Calculated properties

[DFT-PBEsol] a 3-atom Sb cluster on α-cristobalite SiO2(101) with 2.4 OSiMe3 and 2.4 OH per nm², lowest form found, unreacted with the surface (remark: the same calculation in r2SCAN+rVV10 missed its lab check; an atom lies within the surface; may include a change of the surface itself; includes the cost of raising sunken adatoms to the surface; the flat form isn't level): detachment energy of one atom to an isolated adatom = 2.63 eV